Computed values

Task: estimate the LAK on r2SCAN geometries result for an O atom (bonded to 1 In, 1 Ga and 1 Zn; 3.18 Å from the defect) at interstitial H (charge -1; as H on metal; nearest metals In at 1.7 Å, Zn at 2.8 Å, Ga at 3.6 Å and Ga at 3.8 Å) in InGaZnO₄ (amorphous, low density, 4.75 g/cm³) (remark: such values missed their lab check; a learned potential made the glass; usually not the lowest form at this charge).
Answer: NQCC C_Q for ¹⁷O 4.95 MHz

Q: What does HSE06 on r2SCAN geometries give for an O atom (bonded to 2 In and 1 Ga; 2.73 Å from the defect) at an O vacancy holding one H (charge -1; as H on metal; the missing O was bonded to 3 Ga; nearest metals Ga at 1.8 Å, Ga at 1.9 Å, Ga at 2.2 Å, Ga at 3.3 Å and Ga at 3.9 Å) in amorphous In-Ga oxide (In:Ga = 1:5) (remark: such values missed their lab check; a learned potential made the glass; metals trap two of the electrons, and in HSE06 such forms are almost never as stable as charge +1)?
A: The NQCC C_Q for ¹⁷O is 5.97 MHz.

Task: estimate the r2SCAN with semicore states result for an O atom (bonded to 1 In and 3 Ga at 1.88 to 2.27 Å) in amorphous oxide of In and Ga in the atomic ratio 1:1 (quenched sample no. 2, free of defects) (remark: such values missed their lab check; a learned potential made the glass).
Answer: NQCC C_Q for ¹⁷O -2.82 MHz

Task: estimate the DFT (r2SCAN) result for an O atom (bonded to 3 Ga; 3.67 Å from the defect) at an O vacancy (charge +2; the missing O was bonded to 3 Ga; nearest metals Ga at 2.2 Å, Ga at 2.2 Å, Ga at 2.8 Å, Ga at 3.3 Å and Zn at 3.4 Å) in amorphous oxide of Ga and Zn in the atomic ratio 2:1 (remark: such values missed their lab check; a learned potential made the glass; includes a lasting rearrangement of the glass).
Answer: NQCC C_Q for ¹⁷O 4.71 MHz and asymmetry parameter η of the electric field gradient tensor 0.32